{"compound": "free-standing monolayer 1T-PtSe2 with one Pt vacancy and one adsorbed Mg atom", "system": "adatom binding site reached from the lower side", "method": "r²SCAN+rVV10", "Bader charge of Mg [e]": 1.55, "Hirshfeld moment of Mg [μB]": 0.04, "net spin moment [μB]": 2, "shortest Mg-Pt distance [Å]": 2.51, "shortest Mg-Se distance [Å]": 2.55}
{"compound": "monoclinic ZrO2", "space_group": "P21/c", "system": "Mg on Zr's site next to Si on Zr's site, charge -2, atom: Mg with 7 O at 2.01 to 2.43 Å and 1 Si at 2.87 Å, part of the defect", "method": "r²SCAN", "Bader charge of Mg (ground state) [e]": 1.70}
{"compound": "bare MgO(100)", "system": "surface Mg atom (bonded to 5 O, and to C of the adsorbate; level with the adsorbate-free surface's top heavy atom) beside intact adsorbed hexafluoroacetylacetone (enol), coverage 0.71 per nm²", "method": "r²SCAN on r²SCAN+rVV10 geometries", "remark": "at best metastable, as a reacted form is lower; a bond of the surface opens", "Bader charge of Mg (ground state) [e]": 1.67, "Bader charge of Mg (with the core hole, counting its charge) [e]": 2.24}
{"compound": "4H-silicon carbide", "system": "native C interstitial next to a Mg atom occupying a Si lattice site, 4H polytype, charge -2, on the Si site with 4 C at 1.88 to 1.89 Å and the C site with 4 Si at 1.88 to 1.90 Å, atom: Mg with 5 C at 2.06 to 2.18 Å, part of the defect", "method": "r²SCAN", "Bader charge of Mg (ground state) [e]": 1.57}
{"compound": "bixbyite indium(III) oxide", "space_group": "Ia-3, #206", "system": "Zn atom occupying an In lattice site next to a Mg atom occupying an In lattice site, charge 0, on the In site with 6 O at 2.13 to 2.23 Å, atom: Mg with 6 O at 2.04 to 2.12 Å, part of the defect", "method": "r²SCAN", "Bader charge of Mg (ground state) [e]": 1.69}
{"compound": "TiB2", "space_group": "P6/mmm", "system": "Mg on Ti's site", "method": "r²SCAN", "Bader charge of Mg [e]": 1.68, "magnetic moment of Mg [μB]": 0, "relaxation volume [Å³]": 1.8, "shortest Mg-B distance [Å]": 2.39, "shortest Mg-Ti distance [Å]": 3.02}
{"compound": "C-type scandia", "system": "missing O atom next to a Mg atom occupying a Sc lattice site, charge +1, on the Sc site with 6 O at 2.08 to 2.16 Å, atom: Mg with 5 O at 2.00 to 2.11 Å, part of the defect", "method": "r²SCAN", "Bader charge of Mg (ground state) [e]": 1.68}
{"compound": "an extra Mg atom in amorphous ZrSiO4", "system": "charge +2, mean over cells", "method": "r²SCAN", "remark": "a learned potential made the glass", "Bader charge of Mg (at the start of migration) [e]": 1.77, "net spin moment (at the start of migration) [μB]": 0.0, "distance from Mg to its nearest atom (at the start of migration) [Å]": 1.94, "strain energy of the glass (at the start of migration) [eV]": 2.60}
{"compound": "excess Mg atom in non-crystalline Zr41Si11N48", "system": "atom relaxed after insertion at the largest voids, unweighted mean over sites", "method": "r²SCAN", "remark": "a learned potential made the glass", "Bader charge of Mg (at the easiest hop's saddle) [e]": 1.59, "Bader volume of Mg (at the easiest hop's saddle) [Å³]": 6.4, "magnetic moment of Mg (at the easiest hop's saddle) [μB]": 0, "distance from Mg to its nearest atom (at the easiest hop's saddle) [Å]": 2.12}
{"compound": "IrAl", "space_group": "Pm-3m, #221", "system": "Mg atom occupying an Ir lattice site", "method": "r²SCAN", "Bader charge of Mg [e]": 1.60, "magnetic moment of Mg [μB]": 0, "relaxation volume [Å³]": 3.8, "shortest Mg-Al distance [Å]": 2.64, "shortest Mg-Ir distance [Å]": 2.97}
{"compound": "Mo3Al", "space_group": "Pm-3n, #223", "system": "Mg diffusing by the vacancy mechanism, substituting for Mo, as a complex with a vacant Mo site", "method": "r²SCAN", "Bader charge of Mg (in the lowest state) [e]": 1.57, "magnetic moment of Mg (in the lowest state) [μB]": 0, "relaxation volume (in the lowest state) [Å³]": -0.5, "shortest Mg-Al distance (in the lowest state) [Å]": 2.70, "shortest Mg-Mo distance (in the lowest state) [Å]": 2.80}